DFT results

Sc5S7 (No. 12) | r²SCAN+rVV10 | shear modulus μ 49 GPa | tensile modulus 126 GPa
CdIn2GeN4 (I-42m) | AMSET without the carriers' screening of phonons (r²SCAN's bands fitted to HSE06's, with spin-orbit coupling) | polar optical phonon (POP) fraction of intrinsic hole scattering at 600 K 90 % | best-to-worst-axis S²σ ratio at 600 K from AMSET, at the hole concentration that maximises the best-axis S²σ 1.3 | maximum p-type power factor along the best axis at 600 K from AMSET 22.0 μW/(cm K²) | AMSET-predicted p-type electrical conductivity at a carrier density of 10¹⁹ cm⁻³ and T = 600 K 13 S/cm | hole mobility at p = 10¹⁹ cm⁻³ and 600 K (AMSET) 8 cm²/Vs
Tb2PtGa4Si2 (No. 139) | phonons alone in r²SCAN, at 300 K | electron MFP at 300 K from r²SCAN 5.1 nm
(11-3) monoclinic double perovskite Sr2CaMoO6 surface | r2SCAN meta-GGA | γ_surf 1.04 J m⁻²
zinc-blende InP (F-43m) | G0W0@r²SCAN | hole complexity factor (G0W0) 2.1 | single-shot GW effective mass of holes in the lightest direction 0.54 m₀ | G0W0 hole effective mass along the heaviest direction 0.54 m₀ | assured hole complexity factor (G0W0) 2.1 | assured G0W0 hole DOS effective mass 0.89 m₀
Sr2La2MgTi3O12 (No. 1) | r²SCAN+rVV10 | enthalpy of formation -3.56 eV/atom
SrMg2P2 (No. 164) | a model fitted to full electron-phonon transport (PBEsol, on bands fitted to HSE06's, with spin-orbit coupling) | p-type PF_max (averaged over directions, model fitted to full electron-phonon matrix elements) 10 μW/(cm K²)
Mg2TiO4 (P4122) | r2SCAN meta-GGA | net spin moment 0.00 μB/atom
W6Mo (R-3), (41-50) surface | r2SCAN meta-GGA | work function φ 4.34 eV
LiCuAl2Te4 (No. 82) | AMSET without the carriers' screening of phonons (r²SCAN's bands fitted to HSE06's, with spin-orbit coupling) | polar optical phonon (POP) fraction of intrinsic hole scattering at 300 K 96 % | best-to-worst-axis S²σ ratio at 300 K from AMSET, at the hole concentration that maximises the best-axis S²σ 1.1 | maximum p-type power factor along the best axis at 300 K from AMSET 9.8 μW/(cm K²) | AMSET-predicted p-type electrical conductivity at a carrier density of 10¹⁹ cm⁻³ and T = 300 K 76 S/cm | hole mobility at p = 10¹⁹ cm⁻³ and 300 K (AMSET) 47 cm²/Vs
Y3Te2Se2 (No. 12) | r²SCAN+rVV10 | net spin moment 0.00 μB/atom
(11-20) GdCdSn surface (No. 194) | r2SCAN meta-GGA | work function φ 4.14 eV
FeSi-type RuGe | r2SCAN meta-GGA | BTE-calculated LTC along the a axis at 300 K using r2SCAN 8.95 W/m-K | b-axis lattice thermal conductivity at 300 K from the Boltzmann transport equation with r2SCAN 8.95 W/m-K | κph ∥ c (300 K, BTE, r2SCAN) 8.95 W/m-K | phonon MFP at 50% of cumulative κL at 300 K from the Boltzmann transport equation with r2SCAN 33.4 nm | average lattice thermal conductivity κL at 300 K without isotope scattering (Boltzmann transport equation, r2SCAN) 9.33 W/m-K | Γ_4ph/Γ_total of heat-carrying phonons at 300 K (r2SCAN, BTE) 4.0 %
lanthanum orthoferrite (LaFeO3), temperature: 300, grain: 20, mass of: Fe, mass: 27.0 | Boltzmann equation in r²SCAN, with Fe's mass set to 27 (remark: without scattering by spins) | phonon thermal conductivity along the b axis at T = 300 K from r²SCAN Boltzmann transport calculations with the mass of one atomic species modified 4.77 W/m-K | κL along c at 300 K (r2SCAN BTE, mass of one atomic species changed) 5.37 W/m-K | mean phonon thermal conductivity κph for 20 nm grains at 300 K from the Boltzmann transport equation with r2SCAN force constants and an altered mass for one atomic species 2.68 W/m-K
ZnCr5Se8 (No. 216) | r2SCAN meta-GGA | cell volume per atom 21.1 Å³/atom
KAlH2 (No. 63) | HSE06 hybrid DFT | calculated minimum direct band gap 1.77 eV
K2ZrV2O8 (P-3) | r²SCAN+U | cell volume per atom 17.9 Å³/atom
(0001) LuMn6Sn6 surface (No. 191) | r2SCAN meta-GGA | γ_surf 0.82 J m⁻²
Zn3(AsO4)2 (zinc arsenate) (No. 14), gap: HSE06, wavelength: 589, thickness: 500 | r2SCAN meta-GGA | calculated EP at the smallest direct gap 0.00 eV
Sr2SCl2 (No. 164), temperature: 300 | HSE06+D3 | maximum directional lattice thermal conductivity κ_lat at T = 300 K (BTE with HSE06 force constants) 2.09 W/m-K | direction-averaged LTC in the isotopically pure limit at 300 K (phonon BTE at the HSE06 level) 2.02 W/m-K | fraction of the scattering of heat-carrying phonons arising from four-phonon (4ph) processes in an HSE06 Boltzmann transport calculation at 300 K 17.0 % | phonon mean free path at 50% cumulative lattice thermal conductivity at 300 K (BTE, HSE06) 8.6 nm | 300 K lattice thermal conductivity (LTC) along a from the Peierls–Boltzmann equation using HSE06 2.09 W/m-K | lattice thermal conductivity along the b axis at 300 K from the Boltzmann transport equation with HSE06 2.09 W/m-K
CuGePS (Pca21) | r²SCAN+rVV10 with independent particles and HSE06's gap | variation of the optical absorption onset with polarisation 0.23 eV | independent-particle electronic dielectric constant 10.38 | maximum theoretical power conversion efficiency (PCE) of a solar absorber layer 500 nm thick 17.2 % | α at λ = 589 nm 5.28 per μm
Pd13Te2 (No. 12) | r2SCAN meta-GGA | enthalpy of formation -0.15 eV/atom
Cu2ZnSiTe3S (No. 8) | perturbation theory (r²SCAN) | high-frequency dielectric constant ε∞ used in the AMSET calculation 9.9
HfSnTe4 (No. 36) | HSE06+D3 | net spin moment 0.00 μB/atom
CaNdAl3O7 (No. 35) | r2SCAN meta-GGA | shear modulus μ 61 GPa | tensile modulus 157 GPa
CsSbAsS4 (No. 2) | r²SCAN+rVV10 (remark: without LO-TO splitting) | highest phonon wavenumber at q = 0 (without LO–TO splitting) 465 cm-1
BiInSeS2 (No. 11) | HSE06 with spin-orbit coupling | E_inv (HSE06, negative for inverted bands) 1.46 eV | HSE06+SOC band gap 1.39 eV | HSE06 topological band gap 0.00 eV
Ag2HgSnTe2S2 (No. 5) | r²SCAN+rVV10 | cell volume per atom 28.2 Å³/atom
ErUPt6 (No. 123) | r²SCAN+rVV10 | flat-surface absorptance averaged over the solar spectrum 48 % | visible light transmission (VLT) at 10 nm film thickness 13 % | localized surface plasmon resonance quality factor −ε1/ε2 at 633 nm 0.00 | optical reflectance for 633 nm light 51 % | average interband ε2 from 800 to 2500 nm 19.0 | average 700–1350 nm optical absorption per particle volume for a small spherical nanoparticle in water 2.7 μm² per μm³
tetragonal copper(I) sulfide | HSE06 hybrid DFT | calculated energy gap 1.78 eV; vs expt.: Cu2S (chalcocite, orthorhombic): band gap 1.2 eV (direct)
CuAsS2 (Pnma) | r2SCAN meta-GGA | calculated energy gap 0.40 eV
(201) Sc3TaN4 surface (No. 65) | r2SCAN meta-GGA | work function φ 2.12 eV